First-principles data

Compound  Space group  System  Theory  Remark  Result
Al(CH3CH(CH2)CH3)F2 adsorbed on the aluminum-terminated (110) surface of γ-phase TiAl  -  -  rev-vdW-DF2  -  shortest Al_ads–Al_surf distance 2.81 angstrom; shortest interfacial Al–Ti bond, adsorbate Al to surface Ti 2.86 angstrom; shortest interfacial F–Al bond, adsorbate F to surface Al 1.88 angstrom; Al–C bond length in the adsorbate 1.98 angstrom; adsorbate C–C bond length 1.53 angstrom; Al–F bond length in the adsorbate 1.86 angstrom
pair of neutral S and Sc atoms in vacuum  -  lowest state found, E(AB) − E(A) − E(B)  scalar-relativistic PBE0  not checked against measurements  interaction potential at an internuclear distance of 1.6 Å 1.508 eV; interaction potential at an internuclear distance of 1.8 Å -3.115 eV; interaction potential at an internuclear distance of 2 Å -4.783 eV
Ru(dmbd)(CO)3 adsorbed on Ru(0001)  -  dmbd: 2,3-dimethylbutadiene  optB88-vdW//rev-vdW-DF2  the same calculation in rev-vdW-DF2 missed its lab check; a ligand is bound by another atom than usual; some starts fell apart, so it may be short-lived  chemisorption or physisorption energy (negative if bound) -3.63 eV; E_f (vs. Ru(s), CH4(g), H2O(g), H2(g)) 7.23 eV
magnesium in fcc copper at the (111)/(-1-15)[1-10] asymmetric tilt boundary (Σ = 9)  -  one Cu atom replaced by solute per 1.00 nm² of GB, 1.0 Å from the boundary plane  r²SCAN  this method missed its lab check  segregation energy relative to a substitutional site in bulk Cu (negative = favorable segregation) -0.36 eV
4H-carborundum  -  V_Si, 4H polytype, charge -4, on the Si site with 4 C at 1.88 to 1.89 Å, atom: Si with 4 C at 1.77 to 1.92 Å, 3.0 Å from the defect  r²SCAN  -  net Bader charge on Si in the ground state 2.73 e; Bader charge difference Δq of Si (defective minus pristine crystal) 0.00 e
free-standing HfO2 slab (parent phase: polar orthorhombic Pca21, orientation: (101), cation layers: 8)  -  polar axis along c, 1 × (O → 2 Cl) per face per 36 Å² cell, face polarity as cut  one-shot HSE06 on r²SCAN+rVV10 orbitals and geometries  not checked against measurements; the film left that phase as it relaxed, and what it became depends on the search; the k-mesh can miss a band edge  IP of the P+ surface 9.02 eV; IP on the negative side of the polarization 9.02 eV; electron affinity (EA) on the face with positive polarisation charge 3.48 eV; EA (negative polar face) 3.48 eV; calculated energy gap (counting any surface states) 5.54 eV
product complex for the gas-phase ligand-exchange reaction InCl3 + Al(CH3)3 → In(CH3)Cl2 + Al(CH3)2Cl  -  2S+1 = 1  r²SCAN-D4//ωB97X-D3(BJ)  not checked against measurements  H(298 K) − ΣH(free reactants, 298 K) -199.7 kJ/mol
SiH(NMe2)3 adsorbed on amorphous Al2O3 with 7.2 OH per nm²  -  coverage 0.90 per nm², intact  r²SCAN+rVV10  not checked against measurements; one small patch, and a learned potential made the glass; the surface is metastable, as it has a lower form  E_slab+ads − E_slab − E_ads,free -1.39 eV
2×1-reconstructed Si(001), otherwise H-terminated  -  reaction SiH4(g) → SiH3* + H* (dissociative adsorption) at the two atoms of one dimer (bare Ge and bare Ge), A = 2.36 nm² per surface cell  transition-state theory on rev-vdW-DF2//r²SCAN+rVV10  r2SCAN+rVV10 missed its lab check on barriers  log10 of the rate in s⁻¹ per unoccupied site for gas-phase reactant at 1 Torr crossing the barrier at 400 °C 0.3; log10 of the rate in s⁻¹ per unoccupied site for gas-phase reactant at 1 Torr crossing the barrier at 600 °C 1.1; log10 of the rate in s⁻¹ per unoccupied site for gas-phase reactant at 1 Torr crossing the barrier at 800 °C 1.6; log10 of the rate in s⁻¹ per unoccupied site for gas-phase reactant at 1 Torr crossing the barrier at 1000 °C 1.9; log10(k/s⁻¹) from the adsorbed state at 400 °C 7.7; log10(k/s⁻¹) from the adsorbed state at 600 °C 8.7
Al3Ti  I4/mmm  free-standing 0.61 nm diameter [110] nanowire, D022 structure, 10 atoms per repeat, as Al7Ti3  PBEsol on rescaled r²SCAN geometries  -  N(EF) 0.915 states/(eV atom)
wurtzite-type Al0.67Sc0.33N with lanthanum substituted on 8.33% of the cation sites  -  zero pressure, one Al28Sc16La4N48 SQS, single-domain state  LDA  not checked against measurements  piezoelectric tensor component e33 2.65 C/m²; piezoelectric tensor component e31 -0.68 C/m²; piezoelectric tensor component e15 -0.46 C/m²; effective thin-film piezoelectric coefficient e31,f -2.35 C/m²
neutral complex [Ta(C4H4O5)(OH)3(H2O)] in water  -  distorted octahedral, singlet, ligand bound by 1 alcohol O and 1 carboxyl O, protonated at carboxyl O; ligand, in any protonation state: L-malate  ωB97M-V/SMD//B3LYP-D4 with no outer waters  -  highest occupied molecular orbital (HOMO) energy -10.113 eV; LUMO energy (may be a diffuse state) 0.661 eV; ΔE_solv (continuum model) -171.3 kJ/mol; total dipole moment 10.92 D
Ti2GaN MAX phase  -  relaxed using the r2SCAN functional  LAK + Boltzmann transport with a constant relaxation time  the same calculation in r2SCAN missed its lab check on Hall coefficients for a constant mean free path  low-field Hall coefficient R0 for H ∥ a at T = 295 K -4.54 ×10⁻¹⁰ m³/C; ordinary Hall resistivity per unit field ρH/B at 295 K for weak B along c (negative for electron-like conduction) -3.23 ×10⁻¹⁰ m³/C; directionally averaged low-field Hall coefficient R0 at T = 295 K -4.10 ×10⁻¹⁰ m³/C
Ca,O-codoped wurtzite AlN with 4.17% of the cation sites occupied by Ca and 4.17% of the anion sites by O  -  zero pressure, one Al46Ca2N46O2 SQS, single-domain state  r²SCAN  the same calculation in r2SCAN+rVV10 missed its lab check  33 component of the piezoelectric strain tensor d 6.0 pm/V; 31 component of the piezoelectric strain tensor d -2.4 pm/V; 15 component of the piezoelectric strain tensor d -2.8 pm/V; thin-film piezoelectric coefficient d33,f along c, substrate-clamped 4.47 pm/V
gas-phase monomerization of [CuH]2  -  -  PBE0-D3(BJ)//ωB97X-D3(BJ)  not checked against measurements  bond strength (BDE, 0 K) 1.25 eV
gaseous ZrFCl  -  name: chlorofluorozirconium  PBE0-D3(BJ)//ωB97X-D3(BJ)  not checked against measurements  first adiabatic ionization energy 7.22 eV; vertical electron affinity 1.05 eV